intermediate of the gas-phase ligand exchange MnCp2 + AlH3 → MnHCp + AlH2Cp, sextet, with both the old and the new bonds | ωB97M-V//ωB97X-D3(BJ) (remark: not checked against measurements; a ground state's spin is unsure) | H(298 K) − ΣH(free reactants, 298 K) -92.7 kJ mol⁻¹
cyclo[CCCH2CH2CCCHCH] adsorbed on Ir(100) | rev-vdW-DF2 | q_ads (Bader) -0.63 e | adsorption-induced work function change at a coverage of one adsorbate per 1.19 nm² -0.99 eV | highest unscaled harmonic adsorbate frequency ω_max 3064 cm⁻¹
the reaction CH3C(C)NH* → CH3CNH* + C* on Pt(111) | rev-vdW-DF2 (remark: this method missed its lab check) | intrinsic activation energy of the surface step, from the adsorbed reactant 0.97 eV
initially bare W(110), then modified (added O: 21.2 per nm²), recoil ejection of O from the surface, kick along the outward normal to the O atom, which has 1 O-W bond to the surface and is outermost, 0.85 nm² cell at 0 K | PBEsol on r²SCAN geometries (remark: the same calculation in r2SCAN missed its lab check on differences between elements' cohesive energies) | energy to remove a neutral O atom to infinity without relaxation 8.75 eV
monoclinic HfO2 (P21/c), C on O's site next to Sr on Hf's site, charge -1, spin 1/2, on the O site with 3 Hf at a mean 2.08 Å, about C1 symmetry, nucleus: C with 1 O at 1.47 Å and 2 Hf at 2.15 to 2.25 Å, part of the defect and with the most spin | DD-PBE0 on HSE06 geometries | A_iso(¹³C) 74.5 MHz | ¹³C anisotropic hyperfine parameter b (A∥ = a + 2b) 64.0 MHz | N↑ − N↓ in the atom's Voronoi cell 0.716 electrons
N2 adsorbed on Si-terminated tetragonal WSi2(112) precovered with 14.5 Si per nm², 1.24 nm² cell | optB88-vdW//rev-vdW-DF2 (remark: the same calculation in rev-vdW-DF2 missed its lab check on clean surfaces; the surface itself rearranges; the layer rearranges into a lower form than its reference; an adsorbed state may be short-lived; the search may have missed a lower arrangement of the layer) | adsorption energy (negative values indicate binding) -0.36 eV | coverage-induced change in adsorption energy from the clean surface (positive if weaker) -0.20 eV
adsorbed Si3H8 on the Si-terminated (111) surface of C54-phase TiSi2 at a C6H6 precoverage of 1.7 nm⁻², surface cell area 1.82 nm² | RPBE//rev-vdW-DF2 (remark: the same calculation in rev-vdW-DF2 missed its lab check on clean surfaces; a pose with a barely broken bond is lower; an adsorbed state may be short-lived; it may split as it lands) | adsorption energy (negative values indicate binding) 0.50 eV
V diffusion along the Σ7 (21-30)[0001] symmetric tilt grain boundary in hcp Ru | RPBE (remark: the same calculation in r2SCAN missed its lab check) | activation energy for migration of the V–vacancy pair on Ru sites along [0001] 1.33 eV | activation energy for migration of the V–vacancy pair on Ru sites along [4-510] 2.14 eV | Em^[0001] (V interstitial/interstitialcy) 0.90 eV
gaseous ZnEt(NMe2), name: (dimethylamido)(ethyl)zinc | binary-encounter-Bethe (BEB) theory on G0W0 levels//ωB97X-D3(BJ) (remark: not checked against measurements) | 8 eV total electron ionisation (EI) cross-section 0.0410 Å² | 10 eV total electron ionisation (EI) cross-section 0.457 Å² | 12 eV total electron ionisation (EI) cross-section 1.13 Å² | 15 eV total electron ionisation (EI) cross-section 2.82 Å² | 20 eV total electron ionisation (EI) cross-section 6.57 Å² | 30 eV total electron ionisation (EI) cross-section 12.1 Å²
additional iridium atom in the amorphous TiSi2O6 matrix, in the -1 charge state, mean over the most stable site of each cell | r2SCAN meta-GGA (remark: a learned potential made the glass) | Bader effective charge of Ir, positive for electron loss -0.04 e | total magnetisation 0.0 μB
MoAl5 (R-3c), reconfigured defect derived from C substituting for Al, originally at the Al site of Wyckoff position 12c | r2SCAN meta-GGA (remark: not checked against measurements; a host atom left its site as it relaxed) | formation energy above that of the most favorable C site, at the Al-rich extreme where the formation energy of a native defect falls to zero 1.43 eV | formation energy above that of the most favorable C site, at the Mo-rich extreme where the formation energy of a native defect falls to zero 0.71 eV | E_f − E_f,min for C sites at mid-range chemical potentials 0.98 eV
the intermediate in the aqueous cleavage of the Si-P bond of SiH2(OH)-PH2 (a cluster model of phosphorus-doped silicon) by acid hydrolysis with H3O⁺, 3 further explicit waters, etchant at 1 mol/L, direct path with no adduct; at this point: with the bond whole | ωB97M-V/SMD//B3LYP-D4 | Wiberg bond index of the Si–P bond to the leaving group 0.78 | IAO-derived charge of the silicon center 1.10 e | IAO atomic charge on the departing P atom 0.39 e